Simulation summary

According to r2SCAN+rVV10 and r2SCAN, In₂Te₂Se (#9) (remark: signs depend on the cell's orientation) has a piezoelectric charge coefficient d31 of -0.9 pC/N, a piezoelectric charge coefficient d32 of -4.2 pC/N, a piezoelectric charge coefficient d33 of 1.9 pC/N and a piezoelectric charge coefficient d35 of -4.2 pC/N. According to r²SCAN, GaAs₃O₉ (#9) (remark: signs depend on the cell's orientation) has a piezoelectric charge coefficient d31 of 1.2 pC/N, a piezoelectric charge coefficient d32 of -2.2 pC/N, a piezoelectric charge coefficient d33 of 1.5 pC/N and a piezoelectric charge coefficient d35 of 3.2 pC/N. According to r²SCAN, Ba3SrMg4F16 (Cm) (remark: signs depend on the cell's orientation) has a piezoelectric charge coefficient d11 of 12.8 pC/N, a piezoelectric charge coefficient d12 of 5.6 pC/N, a piezoelectric charge coefficient d13 of -20.7 pC/N, a piezoelectric charge coefficient d15 of 5.6 pC/N, a piezoelectric charge coefficient d24 of 1.1 pC/N and a piezoelectric charge coefficient d26 of 2.6 pC/N. According to r2SCAN+rVV10 and r2SCAN, Ga₂TeSeS (#9) (remark: signs depend on the cell's orientation) has a piezoelectric charge coefficient d31 of 0.8 pC/N, a piezoelectric charge coefficient d32 of -4.9 pC/N, a piezoelectric charge coefficient d33 of 4.1 pC/N and a piezoelectric charge coefficient d35 of 0.8 pC/N. At the r2SCAN+rVV10 and r2SCAN level, GaSr₃Na₃As₄ (#186) (remark: signs depend on the cell's orientation) shows a piezoelectric charge coefficient d15 of -0.8 pC/N, a piezoelectric charge coefficient d31 of 3.8 pC/N and a piezoelectric charge coefficient d33 of -7.8 pC/N. At the r2SCAN and HSE06 level, Gd3Y13O24 (C2) (remark: signs depend on the cell's orientation) shows a piezoelectric charge coefficient d34 of -0.1 pC/N and a piezoelectric charge coefficient d36 of 0.0 pC/N. At the r2SCAN+rVV10 and HSE06 level, Ga₄MnMgSe₈ (#81) (remark: signs depend on the cell's orientation) shows a piezoelectric charge coefficient d14 of 2.9 pC/N, a piezoelectric charge coefficient d15 of 0.3 pC/N, a piezoelectric charge coefficient d31 of -0.8 pC/N and a piezoelectric charge coefficient d36 of 6.2 pC/N. At the r²SCAN level, Ca₄YO(BO₃)₃ (yttrium calcium oxyborate) (#8) (remark: signs depend on the cell's orientation) shows a piezoelectric charge coefficient d11 of 1.5 pC/N, a piezoelectric charge coefficient d12 of 3.2 pC/N, a piezoelectric charge coefficient d13 of -3.3 pC/N, a piezoelectric charge coefficient d15 of 5.3 pC/N, a piezoelectric charge coefficient d24 of 7.1 pC/N and a piezoelectric charge coefficient d26 of 10.3 pC/N. At the r²SCAN level, SnZnBaF₆ (#143) (remark: signs depend on the cell's orientation) shows a piezoelectric charge coefficient d11 of 27.5 pC/N, a piezoelectric charge coefficient d14 of 11.2 pC/N, a piezoelectric charge coefficient d15 of -19.8 pC/N, a piezoelectric charge coefficient d22 of 8.6 pC/N, a piezoelectric charge coefficient d31 of 1.1 pC/N and a piezoelectric charge coefficient d33 of -14.3 pC/N. At the r2SCAN+U and HSE06 level, MnCrAsO6 (P42nm) (remark: signs depend on the cell's orientation) shows a piezoelectric charge coefficient d15 of 1.0 pC/N, a piezoelectric charge coefficient d31 of 0.4 pC/N and a piezoelectric charge coefficient d33 of -0.5 pC/N. At the r2SCAN+rVV10 and r2SCAN level, ordered Hg₀.₅Zn₀.₅Se (#31) (remark: signs depend on the cell's orientation) shows a piezoelectric charge coefficient d15 of 7.9 pC/N, a piezoelectric charge coefficient d24 of -10.6 pC/N, a piezoelectric charge coefficient d31 of 5.7 pC/N, a piezoelectric charge coefficient d32 of -2.5 pC/N and a piezoelectric charge coefficient d33 of -3.0 pC/N. According to r²SCAN, Cs₃B₆H₁₂S₄Br (#186) (remark: signs depend on the cell's orientation) has a piezoelectric charge coefficient d15 of -4.0 pC/N, a piezoelectric charge coefficient d31 of -3.5 pC/N and a piezoelectric charge coefficient d33 of 8.3 pC/N. According to r²SCAN, ordered ZnSiAs₀.₅P₁.₅ (#5) (remark: signs depend on the cell's orientation) has a piezoelectric charge coefficient d34 of 0.5 pC/N and a piezoelectric charge coefficient d36 of 0.1 pC/N. According to r²SCAN, Be₃ZnKF₉ (#188) (remark: signs depend on the cell's orientation) has a piezoelectric charge coefficient d22 of 1.2 pC/N. According to r²SCAN, YWN3 (Ama2) (remark: signs depend on the cell's orientation) has a piezoelectric charge coefficient d15 of -7.9 pC/N, a piezoelectric charge coefficient d24 of 9.1 pC/N, a piezoelectric charge coefficient d31 of -3.1 pC/N, a piezoelectric charge coefficient d32 of 2.8 pC/N and a piezoelectric charge coefficient d33 of -1.4 pC/N. According to r2SCAN and HSE06, alpha-copper(II) iodate (remark: signs depend on the cell's orientation) has a piezoelectric charge coefficient d14 of 2.8 pC/N, a piezoelectric charge coefficient d16 of 40.8 pC/N, a piezoelectric charge coefficient d21 of -1.1 pC/N, a piezoelectric charge coefficient d22 of 45.6 pC/N, a piezoelectric charge coefficient d23 of -7.5 pC/N and a piezoelectric charge coefficient d25 of 5.5 pC/N. At the r²SCAN level, InZnON (#26) (remark: signs depend on the cell's orientation) shows a piezoelectric charge coefficient d15 of -8.9 pC/N, a piezoelectric charge coefficient d24 of -14.8 pC/N, a piezoelectric charge coefficient d31 of -4.1 pC/N, a piezoelectric charge coefficient d32 of -5.1 pC/N and a piezoelectric charge coefficient d33 of 9.8 pC/N. At the r²SCAN level, PrP3O9·3H2O (P-6) (remark: signs depend on the cell's orientation) shows a piezoelectric charge coefficient d11 of -3.0 pC/N and a piezoelectric charge coefficient d22 of 1.5 pC/N. According to r2SCAN+rVV10 and r2SCAN, CuGaGeTe4 (I-4) (remark: signs depend on the cell's orientation) has a piezoelectric charge coefficient d14 of -1.3 pC/N, a piezoelectric charge coefficient d15 of 5.5 pC/N, a piezoelectric charge coefficient d31 of 4.0 pC/N and a piezoelectric charge coefficient d36 of -3.2 pC/N. According to r²SCAN, Ba2Nb2O7 (Cmc21) (remark: signs depend on the cell's orientation) has a piezoelectric charge coefficient d15 of -66.6 pC/N, a piezoelectric charge coefficient d24 of -29.4 pC/N, a piezoelectric charge coefficient d31 of 31.3 pC/N, a piezoelectric charge coefficient d32 of -21.7 pC/N and a piezoelectric charge coefficient d33 of -69.4 pC/N. At the r²SCAN level, BaPdI₄O₁₂ (#1) (remark: signs depend on the cell's orientation) shows a piezoelectric charge coefficient d31 of 1.8 pC/N, a piezoelectric charge coefficient d32 of 2.6 pC/N, a piezoelectric charge coefficient d33 of 24.2 pC/N, a piezoelectric charge coefficient d34 of -18.3 pC/N, a piezoelectric charge coefficient d35 of -51.2 pC/N and a piezoelectric charge coefficient d36 of 7.9 pC/N. At the r2SCAN+rVV10 and r2SCAN level, CaGeTe₂ (#6) (remark: signs depend on the cell's orientation) shows a piezoelectric charge coefficient d31 of 0.3 pC/N, a piezoelectric charge coefficient d32 of 3.5 pC/N, a piezoelectric charge coefficient d33 of 2.7 pC/N and a piezoelectric charge coefficient d35 of -3.9 pC/N. At the r2SCAN+U and HSE06 level, Ti₄Y₃CaO₁₂ (#1) (remark: signs depend on the cell's orientation) shows a piezoelectric charge coefficient d11 of -0.5 pC/N, a piezoelectric charge coefficient d12 of 0.3 pC/N, a piezoelectric charge coefficient d13 of -0.8 pC/N, a piezoelectric charge coefficient d14 of 0.1 pC/N, a piezoelectric charge coefficient d15 of 0.3 pC/N and a piezoelectric charge coefficient d16 of 0.6 pC/N. At the r²SCAN level, BiAlPt₂Hf₂ (#122) (remark: signs depend on the cell's orientation) shows a piezoelectric charge coefficient d14 of -1.0 pC/N and a piezoelectric charge coefficient d36 of 0.5 pC/N. At the r²SCAN level, NbZnLaBaO₆ (#1) (remark: signs depend on the cell's orientation) shows a piezoelectric charge coefficient d11 of 0.4 pC/N, a piezoelectric charge coefficient d12 of -2.6 pC/N, a piezoelectric charge coefficient d13 of 2.9 pC/N, a piezoelectric charge coefficient d14 of -1.4 pC/N, a piezoelectric charge coefficient d15 of -5.2 pC/N and a piezoelectric charge coefficient d16 of -0.6 pC/N. According to r²SCAN, MgSiAsP (#24) (remark: signs depend on the cell's orientation) has a piezoelectric charge coefficient d14 of -2.3 pC/N, a piezoelectric charge coefficient d25 of -2.3 pC/N and a piezoelectric charge coefficient d36 of -6.2 pC/N. According to r²SCAN, TaInZn₂N₄ (#31) (remark: signs depend on the cell's orientation) has a piezoelectric charge coefficient d15 of -3.0 pC/N, a piezoelectric charge coefficient d24 of -5.4 pC/N, a piezoelectric charge coefficient d31 of -2.5 pC/N, a piezoelectric charge coefficient d32 of -2.6 pC/N and a piezoelectric charge coefficient d33 of 5.6 pC/N. At the r²SCAN level, TaCu₃TeSe₃ (#160) (remark: signs depend on the cell's orientation) shows a piezoelectric charge coefficient d15 of -2.7 pC/N, a piezoelectric charge coefficient d22 of -2.4 pC/N, a piezoelectric charge coefficient d31 of -1.9 pC/N and a piezoelectric charge coefficient d33 of 2.2 pC/N. At the r2SCAN+rVV10 and r2SCAN level, SnCdAsP (#9) (remark: signs depend on the cell's orientation) shows a piezoelectric charge coefficient d11 of -0.4 pC/N, a piezoelectric charge coefficient d12 of 0.0 pC/N, a piezoelectric charge coefficient d13 of 0.0 pC/N, a piezoelectric charge coefficient d15 of -2.3 pC/N, a piezoelectric charge coefficient d24 of 2.5 pC/N and a piezoelectric charge coefficient d26 of 1.9 pC/N. According to r2SCAN+U and HSE06, NiAlW2O8 (P1) (remark: signs depend on the cell's orientation) has a piezoelectric charge coefficient d11 of -0.1 pC/N, a piezoelectric charge coefficient d12 of 0.9 pC/N, a piezoelectric charge coefficient d13 of 0.3 pC/N, a piezoelectric charge coefficient d14 of 7.4 pC/N, a piezoelectric charge coefficient d15 of 2.5 pC/N and a piezoelectric charge coefficient d16 of -0.3 pC/N. At the r²SCAN level, LuP₃O₉ (lutetium metaphosphate) (#9) (remark: signs depend on the cell's orientation) shows a piezoelectric charge coefficient d31 of -0.5 pC/N, a piezoelectric charge coefficient d32 of 1.4 pC/N, a piezoelectric charge coefficient d33 of -1.8 pC/N and a piezoelectric charge coefficient d35 of -2.7 pC/N. According to r²SCAN, Sn₂Ni₂NbSc (#160) (remark: signs depend on the cell's orientation) has a piezoelectric charge coefficient d15 of -2.7 pC/N, a piezoelectric charge coefficient d22 of -2.3 pC/N, a piezoelectric charge coefficient d31 of -0.6 pC/N and a piezoelectric charge coefficient d33 of 0.5 pC/N.